{"formula": "SnPbSe₂", "sg": "P4/nmm, No. 129", "xc": "PET-OMat-S (machine-learned potential)", "formation energy per atom [eV/atom]": -0.50}
{"formula": "GaAlAs₂", "sg": "Cm, No. 8", "xc": "r2SCAN+D3(BJ)", "remark": "doubtful: it includes the strain energy of another functional's geometry", "formation energy per atom [eV/atom]": -0.52}
{"formula": "Cd3ZnTeSe3", "sg": "Amm2", "xc": "PET-OMAD-S+D3(BJ) (machine-learned potential)", "formation energy per atom [eV/atom]": -0.44}
{"formula": "SnGa₄Ba", "sg": "P3m1, No. 156", "xc": "LDA", "remark": "doubtful: it includes the strain energy of another functional's geometry", "formation energy per atom [eV/atom]": -0.33}
{"formula": "TiHfN₂", "sg": "Pmmn, No. 59", "xc": "LDA", "remark": "doubtful: it includes the strain energy of another functional's geometry", "formation energy per atom [eV/atom]": -2.30}
{"formula": "AlAs (aluminum arsenide)", "experiment": "formation enthalpy -27.8 kcal/mol (298 K)", "xc": "PET-OMat-S (machine-learned potential)", "formation energy per atom [eV/atom]": -0.48}
{"formula": "Ge3Hf3N8", "sg": "C2", "xc": "LAK", "remark": "doubtful: it includes the strain energy of another functional's geometry", "formation energy per atom [eV/atom]": -0.87}
{"formula": "WHfN₂", "sg": "P6̄m2, No. 187", "xc": "rev-vdW-DF2", "remark": "doubtful: it includes the strain energy of another functional's geometry", "formation energy per atom [eV/atom]": -1.09}
{"formula": "PbSi₅C₆", "sg": "Cm, No. 8", "xc": "PBEsol", "formation energy per atom [eV/atom]": 0.12}
{"formula": "Ta₂GeSi₃", "sg": "Amm2, No. 38", "xc": "PBEsol", "formation energy per atom [eV/atom]": -0.43}
{"formula": "Hf2GeSiO8", "sg": "Pm", "xc": "SevenNet-l3i5+D3(BJ) (machine-learned potential)", "formation energy per atom [eV/atom]": -2.81}
{"formula": "Ge₄Te₃Se", "sg": "R3m, No. 160", "xc": "PET-OMAD-S (machine-learned potential)", "formation energy per atom [eV/atom]": -0.13}